Simulation summary

## Al<sub>2</sub>GaGe (space group R3m)
r2SCAN meta-GGA results
number of electrons in occupied 4s states per Ga atom: 1.1
Ga 4s-band center vs. E<sub>F</sub> (occupied states): -6.39 eV
number of electrons in occupied 4p states per Ga atom: 2.3
Ga 4p-band center vs. E<sub>F</sub> (occupied states): -3.68 eV
number of electrons in occupied 3p states per Al atom: 1.8
Al 3p-band center vs. E<sub>F</sub> (occupied states): -4.67 eV

## Ga<sub>2</sub>Mg<sub>3</sub>La<sub>2</sub> (space group C2/m)
r2SCAN meta-GGA results
width of the photon-energy range with hyperbolic dispersion: 0.00 eV
avg. Im ε<sub>inter</sub> for λ from 800 to 2500 nm: 35

## Mn<sub>3</sub>Ba<sub>2</sub>O<sub>8</sub> (space group C2/m)
r2SCAN+U results
distance to the convex hull: 70 meV per atom
mass per unit volume: 5.33 g/cc

## UKH<sub>2</sub>Cl<sub>8</sub> (space group P-1)
r2SCAN+rVV10 shifted to the HSE06 gap results
threshold energy for direct absorption of 1 per micrometer: 4.88 eV
calculated optical absorption onset relative to E<sub>g</sub>: 1.14 eV
threshold energy for direct absorption of 10 per micrometer: 5.12 eV
coefficient of direct absorption for 589 nm light: 0.00 per μm
limiting efficiency of a 0.5-micrometre-thick solar cell based on the direct absorption spectrum: 0.0 %

## K3YAc2S6 (space group C2/m)
r2SCAN+rVV10 results
shortest Y–S bond length: 2.79 Å
shortest Ac–S bond length: 2.98 Å
shortest K–S bond length: 3.19 Å

## AlGe₆Nd₂ (space group C2/m, monoclinic)
r2SCAN meta-GGA results
V<sub>zz</sub>(Al): -1.22 ×10²¹ V/m²
quadrupole asymmetry parameter for aluminum: 0.80
Al quadrupolar coupling magnitude: 4.33 MHz
highest NQR transition frequency for Al: 1.18 MHz

## K<sub>2</sub>SiCl<sub>6</sub> (space group Fm-3m)
r2SCAN+rVV10 shifted to the HSE06 gap results
static refractive index n(0): 1.73
optical permittivity ε<sub>opt</sub>: 2.99
real refractive index (589 nm): 1.75
Abbe value: 49
threshold energy for direct absorption of 1 per micrometer: 5.03 eV
calculated optical absorption onset relative to E<sub>g</sub>: 0.73 eV

## Ti<sub>3</sub>Sc<sub>4</sub>O<sub>12</sub> (space group P-1)
r2SCAN shifted to the HSE06 gap results
static refractive index n(0): 2.19
optical permittivity ε<sub>opt</sub>: 4.80
real refractive index (589 nm): 2.25
optical birefringence (λ → ∞): 0.073
double refraction for 589 nm light: 0.081
Abbe value: 27

## Ti<sub>4</sub>SrO<sub>8</sub> (space group P-1)
r2SCAN+U results
mean atoms-in-molecules (AIM) charge on Sr: 1.70 e
mean atoms-in-molecules (AIM) charge on Ti: 2.18 e
mean atoms-in-molecules (AIM) charge on O: -1.30 e

## CuBi<sub>2</sub>S<sub>3</sub> (space group P-1)
r2SCAN+rVV10 results
distance to the convex hull: 127 meV per atom
cohesive energy (E<sub>coh</sub>): 3.33 eV per atom
mass per unit volume: 6.51 g/cc
spin-orbit-corrected formation energy per atom: -0.180 eV per atom

## LaK<sub>2</sub>CsBr<sub>6</sub> (space group R3)
r2SCAN+rVV10 results
mean energy of the filled lanthanum 4f states measured from the valence band edge: -0.41 eV
number of electrons in occupied 4p states per Br atom: 5.6
mean energy of the filled bromine 4p states measured from the valence band edge: -0.68 eV

## Ge<sub>19</sub>P<sub>4</sub>Br<sub>4</sub> (space group P-43n)
r2SCAN meta-GGA results
electron density-of-states effective mass: 0.99 m_e
CB effective density of states at room temperature: 2.5e+19 cm^-3
energy of the next conduction band above the lowest one: 0.11 eV
m<sub>h</sub>: 2.7 m_e
density of states effective mass of holes: 7.7 m_e
effective DOS N<sub>v</sub> (T = 300 K): 5.4e+20 cm^-3